First-principles data

CoNiPt2 (Pmmm), Pmmm site ordering, fraction of unlike pairs = 50%
functional: WC
DOS near E_F (about ±0.4 eV): 1.286 states/eV per atom
spin polarization near E_F: -36.55 %
highest spin moment of any atom: 1.917 μB

Na2PbSe4Si (I-42m)
functional: WC
E_f: -0.64 eV/atom

Br2ClCs4H (P2/m)
functional: vdW-DF-C09
volume: 41.0 Å3/atom

As4Ba3Cu2Mg2 (P-3m1), under uniaxial strain of +2% in the [11-20] direction
functional: PBEsol
remark: doubtful: the gap is so narrow that the bands may be inverted
m_e*: 0.58 m_e

Ba2CdSrTe4 (Imma), Imma site ordering, fraction of unlike pairs = 62%
functional: PET-OMat-S (machine-learned potential)
K_0: 30 GPa

BaCdO2 (P4/nmm)
functional: LDA
E_f: -2.15 eV/atom

AgAl2Ba (R-3m), keeping the BaAgZn2 lattice
functional: vdW-DF-C09
calculated VBM–CBM gap: 0.00 eV

CrMnNb2 (Fm-3m)
functional: AM05
K_0: 231 GPa

GaOY3 (Pm-3m)
functional: LDA
E_f: -1.68 eV/atom

InMoIr2 (P4/mmm), on the lattice of MgMoIr2
functional: PBEsol
DOS near E_F (about ±0.2 eV): 0.443 states/eV per atom
mean Fermi speed: 6.594 10⁵ m/s

Cu7O12Sc (Im-3)
functional: r²SCAN
cell parameter a: 7.190 angstrom
mass density: 6.092 g/cm^3
mean nearest-neighbor separation: 1.909 angstrom
minimum first-shell coordination distance d_min of O: 1.865 angstrom
first-shell O bond distance (max.): 1.928 angstrom

copper germanide (Cu3Ge) (Pm-3m)
functional: PBEsol
DOS near E_F (about ±0.2 eV): 0.310 states/eV per atom
mean Fermi speed: 9.869 10⁵ m/s

Ba2SnTe5 (Cm)
functional: r²SCAN
cell parameter a: 8.930 angstrom
b-axis length: 11.71 angstrom
unit-cell parameter c: 7.451 angstrom
mass density: 5.422 g/cm^3
mean nearest-neighbor separation: 3.002 angstrom
β (conventional cell): 125.8 deg
expt.: Ba2SnTe5 (orthorhombic): density 5.953 g/cm³ (single crystal, calculated from lattice parameters, X-ray)

iron trihydride (FeH3) (Pm-3m)
functional: r²SCAN
K_0: 224 GPa

Mn3TaV2 (P4/mmm)
functional: MACE-MPA-0 (machine-learned potential)
elastic constant C44: 64.55 GPa
Poisson's ratio (Hill): 0.345
longitudinal sound speed in the polycrystalline material: 6.122 km/s
transverse sound velocity v_t of the polycrystalline aggregate: 2.977 km/s
θ_D^el: 425.2 K

Si3TaTi2 (Cmmm)
functional: r²SCAN
calculated VBM–CBM gap: 0.00 eV